First-principles data

SevenNet-0 (machine-learned potential) gives K2LaYO4 [P2/m] a bulk modulus B<sub>0</sub> of 72 GPa.
GGA-PBEsol gives YLuPAsO<sub>8</sub> [#119] an atomic volume of 12.2 Å³/atom.
HSEsol predicts that VPt<sub>3</sub>Zn<sub>2</sub> [#123] has a lowest zone-centre optic mode frequency (negative when imaginary) of 60.37 1/cm.
PET-OMAD-S (machine-learned potential) predicts that VPd2Cu [P4/mmm] has an elastic stiffness constant C<sub>44</sub> of 113.0 GPa, a Hill-averaged Poisson ratio of 0.321, a speed of sound (longitudinal, polycrystalline) of 5.336 km s⁻¹, a transverse wave speed c<sub>T</sub> in a polycrystalline solid of 2.737 km s⁻¹ and a Debye temperature derived from elastic moduli of 385.1 K.
r2SCAN meta-GGA predicts that In2Al3As4P [R3m] has a lowest zone-centre optic mode frequency (negative when imaginary) of 37.92 1/cm, a κ<sub>l</sub>,avg (300 K) of 22.17 W/(m·K), a lattice thermal conductivity perpendicular to the c axis at room temperature of 26.55 W/(m·K), a phonon thermal conductivity along the c-axis at room temperature of 13.41 W/(m·K) and a Tr(κ<sub>L</sub>)/3 at room temperature with zero isotopic mass variance of 22.20 W/(m·K).
r2SCAN meta-GGA gives HfSnO4 [Cmmm] (+1% biaxial strain in the (001) plane) an elastic strain energy of 2.557 meV/atom and a mean in-plane normal stress in the tension-positive convention of 3.606 GPa.
r2SCAN meta-GGA gives CaAg<sub>2</sub>Sn [#225] a lowest zone-centre optic mode frequency (negative when imaginary) of 75.24 1/cm.
N12 gives BaCa2SrTaNbO9 [P3m1] (remark: doubtful: it includes the strain energy of another functional's geometry) a formation energy of -2.82 eV atom⁻¹.
HSE06 hybrid DFT gives Al3P2N [P-4m2] a calculated VBM–CBM gap of 2.20 eV.
MACE-MPA-0 (machine-learned potential) predicts that Co<sub>3</sub>GaAl<sub>2</sub> [#123] has a bulk modulus B<sub>0</sub> of 186 GPa.
r2SCAN meta-GGA gives MgY<sub>2</sub>F<sub>8</sub> [#12] (+3% uniaxial strain along [010]) a longest Mg–X distance (X = first-shell neighbor) of 2.025 Å and a mean transverse normal strain of -0.580 %.
r2SCAN meta-GGA predicts that In<sub>5</sub>AlP<sub>3</sub>As<sub>3</sub> [#156] has a m<sub>e</sub>* of 0.06 m_e.
HSE06 hybrid DFT predicts that NiCu<sub>3</sub>Ag<sub>2</sub> [#164] has a mean density of states in a window of roughly ±0.2 eV centred on E<sub>F</sub> of 0.328 states/eV per atom.
r2SCAN meta-GGA gives KPbF<sub>3</sub> [#59] a highest Γ-point phonon frequency of the simulation cell of 454.0 1/cm.
BEEF-vdW gives Ge<sub>3</sub>C [#166] (on the lattice of Si3C) a mean density of states in a window of roughly ±0.2 eV centred on E<sub>F</sub> of 0.172 states/eV per atom.
GGA-PBEsol predicts that BaTaNO2 [P4mm] (remark: doubtful) has a relative permittivity ε<sub>r</sub> (electronic contribution, averaged over directions) of 6.502 and a long-wavelength index of refraction (isotropic average) of 2.550.
GGA-PBEsol predicts that CsAgC<sub>2</sub> [#123] has an elastic stiffness constant C<sub>33</sub> of 255.2 GPa, an elastic stiffness constant C<sub>44</sub> of 1.17 GPa and a Hill-averaged Poisson ratio of 0.302.
MACE-MPA-0 (machine-learned potential) gives CaMgPH [#166] an atomic volume of 18.6 Å³/atom.
PET-MAD-S 1.6 (machine-learned potential) gives CsRb<sub>2</sub>K<sub>3</sub>TeS<sub>2</sub>Se<sub>3</sub> [#1] a formation energy of -1.11 eV atom⁻¹.
HSE06 hybrid DFT gives LiCuSe [F-43m] a calculated minimum direct band gap of 1.720 eV.
HSE06 hybrid DFT gives Ti<sub>2</sub>MoRu [#123] a mean density of states in a window of roughly ±0.2 eV centred on E<sub>F</sub> of 0.661 states/eV per atom, an average band velocity magnitude at E<sub>F</sub> of 5.575 10⁵ m/s, an arithmetic mean of the Voigt and Reuss shear moduli of 85.07 GPa, a Young's modulus (Voigt–Reuss–Hill average) of 225.4 GPa, an elastic stiffness constant C<sub>11</sub> of 347.0 GPa and an elastic stiffness constant C<sub>12</sub> of 176.9 GPa.
HSE06 hybrid DFT gives Mg4STe3 [R3m] a calculated minimum direct band gap of 2.660 eV.
GGA-PBEsol predicts that CuHg<sub>2</sub>GaS<sub>4</sub> [#121] has an atomic volume of 21.6 Å³/atom.
GGA-PBEsol gives Ti<sub>4</sub>Pt<sub>4</sub>SiGe<sub>3</sub> [#215] a bulk modulus B<sub>0</sub> of 171 GPa.
rev-vdW-DF2 predicts that cooperite (platinous sulfide) (-1% uniaxial strain along [100]) (remark: doubtful: the gap is so narrow that the bands may be crossed or inverted) has a calculated minimum direct band gap of 0.101 eV. When unstrained PtS (P42/mmc) is measured, the band gap is 0.64 eV (thermal gap).
SevenNet-l3i5 (machine-learned potential) predicts that Ni<sub>2</sub>CuIn [#123] (remark: without LO-TO splitting) has a highest phonon wavenumber at q = 0 (without LO–TO splitting) of 250 1/cm.
HISS predicts that WHfVO<sub>6</sub> [#149] (remark: not the ground state) has an atomic volume of 11.1 Å³/atom.
mTASK predicts that MgHgS<sub>2</sub> [#122] has a m<sub>e</sub>* of 0.35 m_e.
optPBE-vdW gives W<sub>2</sub>O<sub>2</sub>Cl<sub>3</sub>F<sub>3</sub> [#6] a mean density of states in a window of roughly ±0.4 eV centred on E<sub>F</sub> of 0.628 states/eV per atom.
MACE-MPA-0+D3(BJ) (machine-learned potential) gives KNaSr<sub>2</sub>Br<sub>6</sub> [#146] a bulk modulus B<sub>0</sub> of 19 GPa.
GGA-PBEsol gives FrCs<sub>3</sub>Br<sub>4</sub> [#65] a lowest zone-centre optic mode frequency (negative when imaginary) of 22.67 1/cm, a relative permittivity ε<sub>r</sub> (electronic contribution, averaged over directions) of 2.681 and a long-wavelength index of refraction (isotropic average) of 1.637.
r2SCAN meta-GGA predicts that Fe<sub>3</sub>Ge [#225] (+3% biaxial strain in the (110) plane) (remark: without LO-TO splitting) has a highest phonon wavenumber at q = 0 (without LO–TO splitting) of 301 1/cm.